Calculated properties

amorphous Ga-Zn oxide (Ga:Zn = 5:1), Ga atom (bonded to 4 O; 3.20 Å from the defect) at an O vacancy (charge +2; the missing O was bonded to 3 Ga and 1 Zn; nearest metals Ga at 2.1 Å, Ga at 2.3 Å, Ga at 2.8 Å, Zn at 2.9 Å and Ga at 3.1 Å) / DFT (r2SCAN) (remark: such values missed their lab check; a learned potential made the glass; includes a lasting rearrangement of the glass) / ⁷¹Ga quadrupolar coupling constant C_Q -11.4 MHz / quadrupolar asymmetry parameter η_Q 0.75
a-InGaZnO (In:Ga:Zn = 1:3:2), Ga atom (neighbours O at 1.82, 1.83 and 1.83 Å; H at 1.69 Å; nearest metal Zn at 2.98 Å; 1.69 Å from the defect) at an O vacancy holding two H (charge +2; as one H on metal and a hydroxyl; the missing O was bonded to 2 In, 1 Ga and 1 Zn; nearest metals Ga at 1.7 Å, In at 2.2 Å, Zn at 2.6 Å, In at 2.7 Å and Ga at 3.7 Å) / HSE06 on r2SCAN geometries (remark: such values missed their lab check; a learned potential made the glass) / ⁷¹Ga quadrupolar coupling constant C_Q 17.2 MHz / quadrupolar asymmetry parameter η_Q 0.32
a-InGaZnO (In:Ga:Zn = 1:2:1), Ga atom (bonded to 4 O at 1.80 to 1.88 Å), non-defective cell, melt-quench realization 1 / HSE06 on r2SCAN geometries (remark: such values missed their lab check; a learned potential made the glass) / ⁷¹Ga quadrupolar coupling constant C_Q 19.2 MHz
InGaZnO4 in the amorphous phase, Ga atom (bonded to 4 O; 2.92 Å from the defect) at interstitial H (charge +1; as a hydroxyl; nearest metals Ga at 2.3 Å, Ga at 2.4 Å, Zn at 2.6 Å, Zn at 2.6 Å and Ga at 2.9 Å) / HSE06 on r2SCAN geometries (remark: such values missed their lab check; a learned potential made the glass) / ⁷¹Ga quadrupolar coupling constant C_Q 15.7 MHz
amorphous gallium zinc oxide with an atomic Ga:Zn ratio of 2:1, Ga atom (bonded to 4 O and 1 H; to 4 O without the defect; 1.94 Å from the defect) at an O vacancy holding two H (charge 0; as two H on metals; the missing O was bonded to 3 Ga; nearest metals Ga at 1.9 Å, Ga at 2.0 Å, Ga at 2.4 Å, Ga at 3.3 Å and Ga at 3.4 Å) / DFT (r2SCAN) (remark: such values missed their lab check; a learned potential made the glass) / ⁷¹Ga quadrupolar coupling constant C_Q 25.6 MHz / quadrupolar asymmetry parameter η_Q 0.72
a-InGaZnO (In:Ga:Zn = 1:1:2), Ga atom (bonded to 4 O; 3.53 Å from the defect) at interstitial H (charge -1; as H on metal; nearest metals Zn at 1.7 Å, In at 1.9 Å, Zn at 3.2 Å, Ga at 3.3 Å and Ga at 3.3 Å) / HSE06 on r2SCAN geometries (remark: such values missed their lab check; a learned potential made the glass; usually not the lowest form at this charge) / ⁷¹Ga quadrupolar coupling constant C_Q -13.5 MHz
Ga2O3 in the amorphous phase, Ga atom (bonded to 6 O at 1.91 to 2.25 Å), non-defective cell, melt-quench realization 2 / HSE06 on r2SCAN geometries (remark: such values missed their lab check; a learned potential made the glass) / ⁷¹Ga quadrupolar coupling constant C_Q 17.6 MHz
amorphous In-Ga oxide (In:Ga = 1:2), Ga atom (bonded to 4 O; 2.98 Å from the defect) at an O vacancy holding one H (charge +1; as H on metal; the missing O was bonded to 2 In and 1 Ga; nearest metals Ga at 1.9 Å, In at 2.2 Å, In at 2.4 Å, Ga at 3.0 Å and Ga at 3.4 Å) / HSE06 on r2SCAN geometries (remark: such values missed their lab check; a learned potential made the glass; the sign means little, as η is near 1) / ⁷¹Ga quadrupolar coupling constant C_Q -14.2 MHz
a-InGaZnO (In:Ga:Zn = 4:2:3), Ga atom (bonded to 5 O; 3.87 Å from the defect) at an O vacancy holding two H (charge 0; as two H on metals; the missing O was bonded to 3 In and 1 Zn; nearest metals Zn at 2.1 Å, In at 2.2 Å, In at 2.3 Å, In at 2.5 Å and Zn at 3.1 Å) / DFT (r2SCAN) (remark: such values missed their lab check; a learned potential made the glass) / ⁷¹Ga quadrupolar coupling constant C_Q 8.6 MHz / quadrupolar asymmetry parameter η_Q 0.67
amorphous Ga-Zn oxide (Ga:Zn = 1:2), Ga atom (bonded to 4 O; 2.29 Å from the defect) at interstitial H (charge -1; as a hydroxyl; nearest metals Ga at 2.3 Å, Zn at 2.4 Å, Ga at 2.7 Å, Ga at 2.8 Å and Zn at 2.9 Å) / HSE06 on r2SCAN geometries (remark: such values missed their lab check; a learned potential made the glass; metals trap two of the electrons, and in HSE06 such forms are almost never as stable as charge +1) / ⁷¹Ga quadrupolar coupling constant C_Q 22.1 MHz
amorphous gallium zinc oxide with an atomic Ga:Zn ratio of 1:1, Ga atom (bonded to 4 O; 3.28 Å from the defect) at interstitial H (charge -1; as H on metal; nearest metals Zn at 1.7 Å, Zn at 1.9 Å, Ga at 2.4 Å, Ga at 3.2 Å and Zn at 3.3 Å) / LAK on r2SCAN geometries (remark: such values missed their lab check; a learned potential made the glass; usually not the lowest form at this charge) / ⁷¹Ga quadrupolar coupling constant C_Q 17.6 MHz
amorphous In-Ga-Zn oxide (In:Ga:Zn = 2:3:1), Ga atom (bonded to 4 O; 3.48 Å from the defect) at an O vacancy (charge +2; the missing O was bonded to 1 In and 2 Ga; nearest metals In at 2.1 Å, Ga at 2.3 Å, Ga at 2.5 Å, Ga at 2.6 Å and Ga at 3.5 Å) / LAK on r2SCAN geometries (remark: such values missed their lab check; a learned potential made the glass) / ⁷¹Ga quadrupolar coupling constant C_Q -23.8 MHz